Within r²SCAN+rVV10, an As• defect bonded to one each of Al, Ga and In near the Al2O3/In0.5Ga0.5As(001) (As-terminated) interface (1.0 Å into the In0.5Ga0.5As from interface 2, the lower As-terminated (001) face of In0.5Ga0.5As against Al2O3, total charge 0, reaction: As-H + HF → As-F + H2) (remark: one path at one site in one model; an end point may not be fully relaxed; more than one step, with one saddle converged; the path dips below its start; not checked against measurements) is found to have a barrier for the forward reaction of 0.97 eV.
An In atom (bonded to 6 O; 3.41 Å from the defect) at interstitial H (charge +1; as a hydroxyl; nearest metals In at 2.6 Å, Ga at 2.6 Å, In at 2.8 Å, In at 3.1 Å and In at 3.1 Å) in amorphous multicomponent oxide with In, Ga and Zn cations in a mole ratio of 3:2:1 was studied in r2SCAN (remark: not checked against measurements; a learned potential made the glass; includes a lasting rearrangement of the glass; without the cell's charged background, about 0.2 eV higher per unit of positive charge; with the core hole its sign may differ), where its initial-state In 1s core-level shift (CLS) from the mean In binding energy in the defect-free film equals 0.09 eV and its change in the atom's initial-state In 1s binding energy on introducing the defect equals 0.17 eV.
Within HSE06-D3//r²SCAN+rVV10, atomic O adsorbed on bare α-Al2O3(1-102) (coverage of 0.82 nm⁻²) (remark: not checked against measurements) is found to have an E_slab+ads − E_slab − E_ads,free of -1.62 eV and an energy of adsorption from half an isolated O2 molecule of 1.10 eV.
Within harmonic transition-state theory on rev-vdW-DF2, the surface reaction SiHCl2_ads → SiHCl_ads + Cl_ads on tetragonal MoSi2(110) terminated by both Mo and Si atoms (remark: this method missed its lab check on barriers) is found to have a log10(k1/s⁻¹), forward step, T = 200 °C of 11.9, a log10(k1/s⁻¹), forward step, T = 300 °C of 12.1, a log10(k1/s⁻¹), forward step, T = 400 °C of 12.3 and a log10 of the reverse rate constant in s⁻¹ at 300 °C, per site at unit coverages of 9.1.
Within DD-r²SCAN, Sr on Hf's site next to interstitial H in monoclinic HfO2 in P21/c (net spin 1 μB at charge 0 and 0 μB at charge -1) (remark: one charge is never the lowest (negative U)) is found to have a mass-weighted displacement ΔQ between charge states 0 and -1 of 3.61 amu^½ Å and a largest shift in atomic position between the relaxed 0 and -1 charge states of 0.23 Å.
Within ωB97M-V//ωB97X-D3(BJ), the reaction AlH2(SiH3)(g) + e⁻ → AlH(SiH3)(g) + H⁻(g) (remark: not checked against measurements) is found to have a thermodynamic energy threshold E_thr at 0 K of 2.78 eV.
Within RPBE//r²SCAN+rVV10, the reaction PhPO3H2 → C6H6O3P* + H* (by C-H scission; PhPO3H2 = phenylphosphonic acid) on bare Cu(111) (0.88 nm² cell) (remark: r2SCAN+rVV10 missed its lab check on barriers) is found to have a transition-state energy relative to the adsorbed state of 2.14 eV and an ETS − E(separated reactants) of 2.61 eV.
The etch step (*CH2)(*O)2SiF + HF(g) + NH3(g) → (*CH2)(*O)SiF2 + *OH + NH3(g) (HF breaking the Si-O back bond, with NH3 as the proton's relay; CH2 in place of one of the site's O neighbours) on SiO2(101) surface in the α-cristobalite phase with a silanol number of 4.9 OH/nm² (single silanols) (computational cell spanning 1.63 nm² in the surface plane) was studied in HSE06-D3(BJ)//r²SCAN+rVV10 with a CCSD(T) cluster correction (remark: r2SCAN+rVV10 missed its lab check on barriers), where its relative TS energy (separated reactants = 0) equals -0.24 eV and its reverse barrier height (from an intermediate state) equals 0.18 eV.
A freestanding [0001]-oriented nanowire, 1.56 nm in diameter, of hexagonal MoP in P-6m2, #187 (Mo21P21 per period, 42 atoms in total) was studied in r2SCAN (remark: magnetic here, unlike the bulk, perhaps spuriously), where its mean change in bond length after relaxation, relative to the as-cut structure equals -0.8 % and its maximum wire width measured from nucleus to nucleus equals 15.0 Å.
gaseous RhCp (name: (cyclopentadienyl)rhodium) was studied in ωB97X-D3(BJ), where its Rh partial atomic charge (Hirshfeld) equals 0.29 e, its net Hirshfeld charge on the C₅H₅ ligand equals -0.29 e, its unpaired spin population on rhodium from Hirshfeld analysis equals 1.58 and its cyclopentadienyl ligand spin population from Hirshfeld analysis equals 0.42.
Within ωB97M-V/C-PCM//B3LYP-D4, acid hydrolysis of the Si–N bond in the silicon nitride cluster model Si(OH)3-NH2 by H3O⁺ in aqueous solution (microsolvated by 3 extra waters, 1 mol/L etchant, associative route) (remark: this method missed its lab check; the change with temperature is unreliable; ωB97M-V's Si-N barriers are far below those from measured etch rates) is found to have a log10 of the Eyring rate constant per bond (s⁻¹) at 80 °C and 1 M etchant of 8.4 and a log10 of the Eyring rate constant per bond (s⁻¹) at 160 °C and 1 M etchant of 8.0.
the reaction Ti(CH3CH(CH3)O)2* → Ti(CH3CH(CH3)O)* + CH3CH(CH3)O* on Al-terminated Al3Ti(110) was studied in harmonic transition-state theory on r²SCAN+rVV10//rev-vdW-DF2 (remark: the same calculation in rev-vdW-DF2 missed its lab check on barriers; the program warned about an electronic state), where its log10 of the reverse rate constant in s⁻¹ at 300 °C, per site at unit coverages equals 8.4.
orthorhombic HfMoSi in Pnma, #62 (after r2SCAN structural relaxation, unit cell with b < a < c) was studied in LAK, where its ρλ along the a axis at constant λ equals 21.5 ×10⁻¹⁶ Ω m², its ρλ along the b axis at constant λ equals 26.1 ×10⁻¹⁶ Ω m², its c-axis ρ₀λ figure of merit in the constant-mean-free-path approximation equals 22.6 ×10⁻¹⁶ Ω m² and its ρ0λ from the directionally averaged conductivity in the constant-mean-free-path approximation equals 23.2 ×10⁻¹⁶ Ω m².
Within PBE0-D3(BJ)/SMD//B3LYP-D4, the reaction in water in which HO2⁻ oxidizes the Ge–Si bond of Ge(OSiH3)(SiH3)2-SiH3 (a molecular model of SiGe underneath its native oxide) (extra explicit H2O: 3, etchant: 1 mol/L, reaction type: multistep oxidation) (remark: this method missed its lab check; the change with temperature is unreliable; ωB97M-V's barriers for Ge and SiGe are far above those from measured etch rates) is found to have a log10 of the Eyring rate constant per bond (s⁻¹) at 80 °C and 1 M etchant of 7.7.
A Cl atom (bonded to Hf, and to Ti of the surface; one of 4 alike) of intact adsorbed HfCl4 on bare (100) face of TiN (surface coverage 0.86 nm⁻²) was studied in r²SCAN+rVV10, where its d_Cl-Hf equals 2.45 Å, its Cl–Ti(surf) bond length equals 2.61 Å and its height relative to the topmost heavy atom of the surface before adsorption equals 2.5 Å.
Within HISS, As on Si's site next to a vacancy of Si in diamond cubic Si in Fd-3m (net spin 0 μB at charge +1 and 1 μB at charge 0) (remark: such values missed their lab check) is found to have an emission linewidth at 0 K for electron capture by the +1 charge state of 0.13 eV.